DFT results

amorphous-phase InGaZnO4, In atom (with a share of the trapped electrons; neighbours O at 2.13, 2.16 and 2.18 Å; nearest metal In at 2.80 Å; 3.43 Å from the defect) at interstitial H (charge -1; as a hydroxyl; nearest metals Zn at 2.2 Å, Ga at 2.4 Å, Ga at 2.6 Å, In at 2.7 Å and Ga at 3.1 Å) by r²SCAN ΔSCF (remark: not checked against measurements; a learned potential made the glass; the structure isn't a minimum in HSE06; metals trap two of the electrons, and in HSE06 such forms are almost never as stable as charge +1; includes a lasting rearrangement of the glass; without the cell's charged background, about 0.2 eV higher per unit of positive charge) => In 3d chemical shift in binding energy, referenced to the average of all In sites in the defect-free film 0.05 eV